According to GGA-PBEsol, Ga substituting for Sn in Li2SnGeS4 in Cm (1 in 4) (remark: doubtful) has a calculated widest gap near the Fermi level of 0.787 eV. According to GGA-PBEsol, monoclinic TiTa2Nb6 in C2/m (remark: without LO-TO splitting) has a highest zone-center phonon of 207 cm-1.